Computed values

When a (11-20)-oriented InMg2N surface in R-3m, no. 166 (d_slab = 4.8 Å) is calculated with HSE06, the work function is 4.1 eV. When a (110)-oriented CoCuNiTi surface in P4mm, no. 99 (d_slab = 8.4 Å) is calculated with r²SCAN (remark: doubtful), the work function is 4.5 eV.